AgRhCa2N (P4/mmm, no. 123), Cd_Ca, 1 out of 12 by HSEsol → near-Fermi-level density of states (DOS, window half-width ≈ 0.4 eV) 0.299 states/eV per atom
Pt5P2 (C2/c, no. 15), Ni_Pt (site 3 of 3), 3.33% Ni substitution by DFT (r2SCAN) → near-Fermi-level density of states (DOS, window half-width ≈ 0.4 eV) 0.405 states/eV per atom